When chalcopyrite CuGaTe₂ is calculated with PBE (remark: doubtful: the gap is so narrow that the bands may be inverted), the average electron effective mass is 0.03 m0.